First-principles data

| Crystal | Space group | Method | Remark | Result |
|---|---|---|---|---|
| cubic Au₃N | Pm3̄m, No. 221 | MACE-MPA-0 (machine-learned potential) | without LO-TO splitting | maximum zone-center phonon frequency (no LO-TO splitting) 273 1/cm |
| tetragonal CaZn₂Al₂ | P4/mmm, No. 123 | GGA-PBEsol | - | average volume per atom 18.7 Å3/atom |